GAM run on TaNbFe₄ in P3̄m1 finished: magnetic moment per atom = 1.50 Bohr magnetons per atom
r2SCAN run on CaNi₃Si₂ in P6/mmm, biaxially strained by +1% in the (101̄0) plane finished: volume = 14.0 Å³ per atom
HSE06 run on AgCdAsS₄ in I4̄ finished: formation enthalpy = -0.28 eV/atom
LDA run on Pd₂In₃ in P3̄m1, (0001) biaxial strain, ε∥ = +2.4%, ε⊥ = 0 finished: near-Fermi-level density of states (DOS, window half-width ≈ 0.2 eV) = 0.330 states/eV per atom
WC run on lithium aluminum disulfide in R3̄m finished: hole effective mass mh* harmonically averaged over directions = 0.764 m_0
LDA run on LuRu₂BP in Cmcm finished: volume = 14.2 Å³ per atom
MACE-MPA-0+D3(BJ) (machine-learned potential) run on Sb₃Se₃O₂ in I4/mmm (remark: without LO-TO splitting) finished: maximum zone-center phonon frequency (no LO-TO splitting) = 346 cm-1
SevenNet-l3i5 (machine-learned potential) run on TaNiCu₂ in Pmmn finished: VRH shear modulus G = 45.50 GPa, Young's modulus (Voigt–Reuss–Hill average) = 125.4 GPa, Poisson's ratio from the Hill-averaged bulk and shear moduli = 0.378, longitudinal acoustic velocity (polycrystalline average) = 4.454 km s⁻¹, speed of sound (shear waves, polycrystal) = 1.971 km s⁻¹, Debye temperature from elastic constants = 281.7 K